Computed values

Rb3Sc3TiS8 (#166) / HSE06 hybrid DFT / calculated band gap 2.0 eV
BaCa2Zn3 (P4/mmm) / r2SCAN meta-GGA / states at the Fermi level per eV per atom of its element (Ba 5d) 0.90 / states at the Fermi level per eV per atom of its element (Ca 3d) 0.64 / states at the Fermi level per eV per atom of its element (Zn 3d) 0.005
Y3Mg3RhAu2 (P-62m) / r2SCAN meta-GGA (remark: metallic, and in good metals electrons carry most of the heat) / bulk over shear modulus 3.92 / longitudinal sound speed 3.87 km/s / transverse sound speed 1.69 km/s / mean sound speed 1.91 km/s / Debye temperature 202 K / minimum lattice thermal conductivity 0.51 W/(m K)
Ti8MnAl2 (Immm) / r2SCAN meta-GGA / formation energy -0.2 eV/atom
La2BiCuSe5 (#36) / r2SCAN+rVV10 / gap slope with pressure -0.7 meV/GPa / calculated gap slope with log volume 0.05 eV / calculated least direct gap slope with log volume 0.05 eV / hydrostatic bulk modulus 70.3 GPa
MnPtAu6 (C2/m) / r2SCAN meta-GGA / mean Bader charge (Mn) 1.11 e / mean Bader charge (Pt) -0.15 e / mean Bader charge (Au) -0.16 e
MgIr2Ge (#123), Mössbauer hyperfine parameters of 193Ir / r2SCAN meta-GGA / isomer shift against Ir metal (Ir) -0.84 mm/s
FrPt2Se3 (R-3m) / r2SCAN+rVV10 shifted to the HSE06 gap / refractive index at 589 nm (across c) 4.31 / refractive index at 589 nm (along c) 2.75
LaRhTeO6 (#163) / r2SCAN shifted to the HSE06 gap / refractive index at long wavelengths 2.05 / electronic permittivity 4.20 / refractive index at 589 nm 2.10 / birefringence at long wavelengths 0.118 / birefringence at 589 nm 0.137 / Abbe number 29
MnZr(BO3)2 (R-3) / r2SCAN+U / mean spins with what they induce (Mn) 5 μB
RbGdCuTe3 (#63) / r2SCAN+rVV10 / states at Fermi level with spin-orbit coupling 0.56 per eV per atom
Au(AsF6)2 (#2) / r2SCAN+rVV10 / Curie Weiss temperature -1.5 K
SrPd2As2 (#129) / r2SCAN meta-GGA / states at the Fermi level 0.48 per eV per atom
Y2AuGa2 (#12) / r2SCAN meta-GGA / interband ε2 (0.5 eV) 53 / interband ε2 (0.75 eV) 43 / interband ε2 (1 eV) 36 / interband ε2 (1.25 eV) 27 / interband ε2 (1.5 eV) 23 / interband ε2 (2 eV) 14
SrIrTeO6 (#149) / r2SCAN meta-GGA / electron effective mass 13.00 m_e
CoMnCr4S8 (#216) / r2SCAN meta-GGA / magnetisation 0.65 T
Ca3Al2Sb4 (#58) / r2SCAN+rVV10 / electron effective mass 0.29 m_e
PrMg12 (#139) / r2SCAN meta-GGA / absorption of a small sphere in water (400 to 700 nm) 8.8 μm²/μm³ / absorption of a small sphere in water (700 to 1350 nm) 2.8 μm²/μm³
C8H16Br4S2Te (#14) / r2SCAN+rVV10 / calculated least direct gap with spin-orbit coupling 2.06 eV
M-DyNbO4 / r2SCAN meta-GGA / mean Bader basin volume (Dy) 12.7 Å³ / mean Bader basin volume (Nb) 9.6 Å³ / mean Bader basin volume (O) 12.8 Å³
CrNiP2 (P63/mmc) / r2SCAN meta-GGA / formation energy -0.4 eV/atom
La3CO2 (#70) / r2SCAN meta-GGA / resistivity times mean free path along worst axis 25.7 ×10⁻¹⁶ Ω m²
RbMnSbTe3 (#11) / r2SCAN+rVV10 / electron density of states mass 0.56 m_e / effective density of conduction states at 300 K 1e+19 per cm³ / distance to the next conduction band of its spin 0.05 eV / hole mass 0.74 m_e / hole density of states mass 1.7 m_e / effective density of valence states at 300 K 5.4e+19 per cm³
Ba2SrMoO6 (I4/m) / r2SCAN meta-GGA / electron effective mass 1.00 m_e
YIrBi (#216) / r2SCAN+rVV10 / states at Fermi level with spin-orbit coupling 0.90 per eV per atom
LaNi4Al8 (#139) / r2SCAN meta-GGA / unscreened plasma energy of free electrons 4.07 eV / least unscreened plasma energy over polarisations 3.75 eV / lowest plasmon 15.91 eV / sunlight absorbed by an opaque piece 42 % / daylight through a 10 nm film 23 % / width of hyperbolic range 0.00 eV
Pr3Au6Sn5 (Pmmn) / r2SCAN meta-GGA / electrons per atom (filled shells, Sn 5p) 2.9 / band centre from the Fermi level (filled shells, Sn 5p) -3.18 eV
Y5As4S (Immm) / r2SCAN meta-GGA / colour CIELAB (L*) 64 / colour CIELAB (a*) -2 / colour CIELAB (b*) -2 / colour CIELAB (C*) 3
MgPt2Cu (#123) / r2SCAN meta-GGA / absorption of a small sphere in water (400 to 700 nm) 17 μm²/μm³ / absorption of a small sphere in water (700 to 1350 nm) 5.3 μm²/μm³
CuZn4(TeO3)4Cl2 (P-1) / r2SCAN+U / nearest neighbours (Te–O) 1.89 Å / nearest neighbours (Cu–O) 1.90 Å / nearest neighbours (Zn–O) 1.92 Å / nearest neighbours (Zn–Cl) 2.42 Å
YPdGe3 (P2/m) / r2SCAN meta-GGA / resistivity times mean free path along worst axis 58.1 ×10⁻¹⁶ Ω m²
AgAu6Ga (#123) / r2SCAN meta-GGA / colour CIELAB (L*) 80 / colour CIELAB (a*) 14 / colour CIELAB (b*) 6 / colour CIELAB (C*) 16